{"formula": "eulytite-type bismuth germanate (110)/silicon carbide (110) (F4̄3m) heterostructure", "xc": "r²SCAN+rVV10 with HSE06 band edges", "valence-band offset (Bi₄Ge₃O₁₂ minus SiC) [eV]": -1.40, "conduction-band offset (Bi₄Ge₃O₁₂ minus SiC) [eV]": 0.957}
{"formula": "tetragonal zinc fluoride (110)/trirutile magnesium antimonate (001) heterostructure, lattice match 3", "xc": "r²SCAN+rVV10 with HSE06 band edges", "valence-band offset (ZnF₂ minus MgSb₂O₆) [eV]": -0.781, "conduction-band offset (ZnF₂ minus MgSb₂O₆) [eV]": 2.10}
{"formula": "rock-salt sodium iodide (110)/pyrite-type ruthenium ditelluride (110) heterostructure, lattice match 2", "xc": "r²SCAN+rVV10 with HSE06 band edges", "valence-band offset (NaI minus RuTe₂) [eV]": -1.45, "conduction-band offset (NaI minus RuTe₂) [eV]": 2.32}
{"formula": "monoclinic hafnium oxide (111̄)/monoclinic scandium tantalate (111̄) heterostructure", "xc": "r²SCAN+rVV10 with HSE06 band edges", "valence-band offset (HfO₂ minus ScTaO₄) [eV]": 0.637, "conduction-band offset (HfO₂ minus ScTaO₄) [eV]": 0.509}
{"formula": "cubic cadmium telluride (110)/hexagonal InGaO₃(101̄2) heterostructure", "xc": "r²SCAN+rVV10 with HSE06 band edges", "valence-band offset (CdTe minus InGaO₃) [eV]": 3.00, "conduction-band offset (CdTe minus InGaO₃) [eV]": 0.990}
{"formula": "rock-salt potassium fluoride (100)/tetragonal calcium hydride iodide (001) heterostructure", "xc": "r²SCAN+rVV10 with HSE06 band edges", "valence-band offset (KF minus CaHI) [eV]": -1.29, "conduction-band offset (KF minus CaHI) [eV]": 3.19}
{"formula": "R-3m CdCl2(0001) on P63/mmc MoS2(0001)", "xc": "r²SCAN+rVV10 with HSE06 band edges", "valence-band offset (CdCl₂ minus MoS₂) [eV]": -3.12, "conduction-band offset (CdCl₂ minus MoS₂) [eV]": 0.295}
{"formula": "cubic cobalt(II) oxide (100)/orthorhombic zinc orthostannate (001) [spinel (100)] heterostructure", "xc": "r²SCAN+rVV10 with HSE06 band edges", "valence-band offset (CoO minus Zn₂SnO₄) [eV]": 1.26, "conduction-band offset (CoO minus Zn₂SnO₄) [eV]": 2.06}
{"formula": "F-43m ZnSe(110) on F-43m AgI(110)", "xc": "r²SCAN+rVV10 with HSE06 band edges", "valence-band offset (ZnSe minus AgI) [eV]": -0.392, "conduction-band offset (ZnSe minus AgI) [eV]": -0.326}
{"formula": "rock-salt potassium fluoride (100)/pyroxene-type BiGaO₃(001) heterostructure", "xc": "r²SCAN+rVV10 with HSE06 band edges", "valence-band offset (KF minus BiGaO₃) [eV]": -2.25, "conduction-band offset (KF minus BiGaO₃) [eV]": 3.21}
{"formula": "F-43m GaSb(110) on Pnma GeSe(001)", "xc": "r²SCAN+rVV10 with HSE06 band edges", "valence-band offset (GaSb minus GeSe) [eV]": 0.161, "conduction-band offset (GaSb minus GeSe) [eV]": -0.556}
{"formula": "Fm-3m GeTe(111) on R-3m Ca2AsI(0001)", "xc": "r²SCAN+rVV10 with HSE06 band edges", "valence-band offset (GeTe minus Ca₂AsI) [eV]": 0.112, "conduction-band offset (GeTe minus Ca₂AsI) [eV]": -1.71}
{"formula": "orthorhombic SrGd₂O₄(001)/cubic SiGe(110) heterostructure", "xc": "r²SCAN+rVV10 with HSE06 band edges", "remark": "4f levels left out", "valence-band offset (SrGd₂O₄ minus SiGe) [eV]": -3.53, "conduction-band offset (SrGd₂O₄ minus SiGe) [eV]": 0.546}
{"formula": "cubic sodium chloride (110)/orthorhombic germanium monosulfide (100) heterostructure", "xc": "r²SCAN+rVV10 with HSE06 band edges", "valence-band offset (NaCl minus GeS) [eV]": -2.47, "conduction-band offset (NaCl minus GeS) [eV]": 2.53}
{"formula": "cubic lithium chloride (100)/cubic lithium telluride (110) heterostructure", "xc": "r²SCAN+rVV10 with HSE06 band edges", "valence-band offset (LiCl minus Li₂Te) [eV]": -2.83, "conduction-band offset (LiCl minus Li₂Te) [eV]": 2.14}
{"formula": "hafnium oxide (010) (Pbca)/rhombohedral ZnPdF₆(011̄2) heterostructure", "xc": "r²SCAN+rVV10 with HSE06 band edges", "valence-band offset (HfO₂ minus ZnPdF₆) [eV]": 1.47, "conduction-band offset (HfO₂ minus ZnPdF₆) [eV]": 3.57}
{"formula": "Pnma SrSnO3(010) on Pm-3m KZnF3(100)", "xc": "r²SCAN+rVV10 with HSE06 band edges", "valence-band offset (SrSnO₃ minus KZnF₃) [eV]": 1.70, "conduction-band offset (SrSnO₃ minus KZnF₃) [eV]": -1.11}
{"formula": "trigonal magnesium chloride (0001)/chalcopyrite silver gallium telluride (101) heterostructure", "xc": "r²SCAN+rVV10 with HSE06 band edges", "valence-band offset (MgCl₂ minus AgGaTe₂) [eV]": -3.92, "conduction-band offset (MgCl₂ minus AgGaTe₂) [eV]": 2.03}
{"formula": "cubic bismuth orthosilicate (100)/cubic lead telluride (100) heterostructure", "xc": "r²SCAN+rVV10 with HSE06 band edges", "valence-band offset (Bi₄Si₃O₁₂ minus PbTe) [eV]": -3.21, "conduction-band offset (Bi₄Si₃O₁₂ minus PbTe) [eV]": 1.24}
{"formula": "rock-salt potassium fluoride (100)/cubic cesium lead fluoride (100) heterostructure", "xc": "r²SCAN+rVV10 with HSE06 band edges", "valence-band offset (KF minus CsPbF₃) [eV]": -4.04, "conduction-band offset (KF minus CsPbF₃) [eV]": 1.60}
{"formula": "C2/m Ga2O3(100) on P-4m2 Ga2AsP(100) [zincblende (110)]", "xc": "r²SCAN+rVV10 with HSE06 band edges", "valence-band offset (Ga₂O₃ minus Ga₂AsP) [eV]": -2.89, "conduction-band offset (Ga₂O₃ minus Ga₂AsP) [eV]": -0.485}
{"formula": "cubic rubidium iodide (110)/rhombohedral RbLaO₂(101̄4) heterostructure", "xc": "r²SCAN+rVV10 with HSE06 band edges", "valence-band offset (RbI minus RbLaO₂) [eV]": -0.770, "conduction-band offset (RbI minus RbLaO₂) [eV]": -0.910}
{"formula": "rock-salt lithium iodide (100)/chalcopyrite copper indium telluride (001) heterostructure, lattice match 4", "xc": "r²SCAN+rVV10 with HSE06 band edges", "valence-band offset (LiI minus CuInTe₂) [eV]": -0.651, "conduction-band offset (LiI minus CuInTe₂) [eV]": 3.48}
{"formula": "cubic zinc sulfide (110)/tetragonal copper zinc germanium sulfide (001) heterostructure, lattice match 3", "xc": "r²SCAN+rVV10 with HSE06 band edges", "valence-band offset (ZnS minus Cu₂ZnGeS₄) [eV]": -1.44, "conduction-band offset (ZnS minus Cu₂ZnGeS₄) [eV]": 0.303}
{"formula": "hexagonal zinc oxide (101̄0)/zircon-type terbium vanadate (110) heterostructure", "xc": "r²SCAN+rVV10 with HSE06 band edges", "remark": "4f levels left out", "valence-band offset (ZnO minus TbVO₄) [eV]": 0.879, "conduction-band offset (ZnO minus TbVO₄) [eV]": -1.05}
{"formula": "orthorhombic perovskite sodium magnesium fluoride (001)/cubic SiGe(110) heterostructure", "xc": "r²SCAN+rVV10 with HSE06 band edges", "valence-band offset (NaMgF₃ minus SiGe) [eV]": -7.20, "conduction-band offset (NaMgF₃ minus SiGe) [eV]": 1.40}
{"formula": "Fm-3m Ar(100) on I4/mmm KrF2(101)", "xc": "r²SCAN+rVV10 with HSE06 band edges", "valence-band offset (Ar minus KrF₂) [eV]": -0.959, "conduction-band offset (Ar minus KrF₂) [eV]": 4.81}
{"formula": "cubic aluminum arsenide (110)/cubic gallium phosphide (110) heterostructure", "xc": "r²SCAN+rVV10 with HSE06 band edges", "valence-band offset (AlAs minus GaP) [eV]": 0.0258, "conduction-band offset (AlAs minus GaP) [eV]": -0.207}
{"formula": "rhombohedral RbSmO₂(101̄4)/cubic gallium nitride (110) heterostructure", "xc": "r²SCAN+rVV10 with HSE06 band edges", "remark": "4f levels left out", "valence-band offset (RbSmO₂ minus GaN) [eV]": -0.417, "conduction-band offset (RbSmO₂ minus GaN) [eV]": 1.46}
{"formula": "matlockite-type lead fluorobromide (001)/tetragonal lanthanum oxybromide (001) heterostructure", "xc": "r²SCAN+rVV10 with HSE06 band edges", "valence-band offset (PbBrF minus LaOBr) [eV]": 0.0579, "conduction-band offset (PbBrF minus LaOBr) [eV]": -1.71}
{"formula": "cubic barium oxide (100)/rhombohedral RbLaO₂(101̄4) heterostructure", "xc": "r²SCAN+rVV10 with HSE06 band edges", "valence-band offset (BaO minus RbLaO₂) [eV]": 0.614, "conduction-band offset (BaO minus RbLaO₂) [eV]": -0.905}
{"formula": "Pm-3m KMgF3(100) on F-43m HfPdSn(100)", "xc": "r²SCAN+rVV10 with HSE06 band edges", "valence-band offset (KMgF₃ minus HfPdSn) [eV]": -6.33, "conduction-band offset (KMgF₃ minus HfPdSn) [eV]": 2.88}